* monoclinic KAgHgS2 (C2/m), +3% biaxial strain in the (010) plane, other dimensions held: PBEsol electron band mass 0.16 m_0
* CuAlTe2 (P42/m): r2SCAN bulk modulus 10 GPa
* rhombohedral Ga4In3P5As2 (R3m), +3% biaxial strain in the (0001) plane: PBEsol E_strained − E_unstrained 17.82 meV atom⁻¹, average in-plane stress (tensile positive) 4.010 GPa
* triclinic ordered Mg1.5Zn0.5InPN4 (P1), on the lattice of Mg3ZnGa2P2N8: HSE06 mean nearest-neighbour distance 1.770 angstrom, average distance from the In site to its 4 nearest neighbors 2.100 angstrom
* monoclinic BaCdTiSe4 (P21/m), +1% biaxial strain in the (100) plane: EV93 (remark: doubtful) electron band mass 2.79 m_0
* cubic Rb2PdH6 (Fm-3m), +1% biaxial strain in the (001) plane, other dimensions held: HSE06 (remark: doubtful) electron band mass 0.68 m_0
* HfPo (Fm-3m): PBEsol (remark: doubtful) mean magnitude of the group velocity on the Fermi surface 5.249 10⁵ m/s
* orthorhombic Ta3SiC (Cmcm): r2SCAN+rVV10+SOC N(E) within ~0.2 eV of EF 0.402 states/eV per atom
* triclinic Tl2SnSe3 (P-1): SOGGA theoretical bandgap energy 0.56 eV [measured: Tl2SnSe3 (Pnma): band gap = 1.3 eV]
* monoclinic Pb2CdSnSe2S2 (Pm), +1.6% biaxial strain in the (100) plane, other dimensions held: r2SCAN E_strained − E_unstrained 2.911 meV atom⁻¹, average in-plane stress (tensile positive) 1.162 GPa
* trigonal MoPd3Si5 (P3m1): r2SCAN elastic stiffness constant C33 192.0 GPa, elastic stiffness constant C44 30.72 GPa, Poisson's ratio from the Hill-averaged bulk and shear moduli 0.414, polycrystalline longitudinal elastic wave velocity vl 5.290 km/s, vt (polycrystal) 2.028 km/s, Debye temperature from elastic constants 270.9 K
* orthorhombic YbRuSe3 (Pnma): r2SCAN+rVV10 (remark: doubtful: the cells may be in different spin or electronic states, so their differences needn't come from the stated change) N(E) within ~0.4 eV of EF 2.182 states/eV per atom
* tetragonal Sc2ZrCo3 (P4/mmm): r2SCAN (remark: doubtful) heat of formation -0.36 eV/atom
* monoclinic Hf2Nb2Si3 (C2/m): r2SCAN D_calc 8.435 g/cc, mean nearest-neighbour distance 2.492 angstrom, cell length a 13.20 angstrom, b-axis lattice constant 3.676 angstrom, length of lattice vector c 5.189 angstrom, angle between the a and c axes of the conventional cell 101.2 degrees
* tetragonal Rb2TeCl4Br2 (I4/mmm), -0.8% uniaxial strain along [110]: PBEsol electron band mass 0.47 m_0
* trigonal VZrS2Se2 (P-3m1), at 2 GPa: rev-vdW-DF2 magnetic moment per atom 0.16 μB per atom